First-principles data

Within DFT-PBEsol, NbV$_{2}$Fe$_{3}$Ir$_{3}$Ni$_{3}$ (space group P-1, triclinic) (remark: doubtful) is found to have a mixing energy relative to VFeIrNi and NbFeIrNi in the Pmmm structure of 11.03 meV/atom, an isotropic Poisson ratio (VRH) of 0.271, a longitudinal wave speed c$_{L}$ in a polycrystal of 5.899 km s⁻¹, a transverse sound velocity v$_{t}$ of the polycrystalline aggregate of 3.304 km s⁻¹ and a Debye temperature from elastic wave velocities of 474.2 K.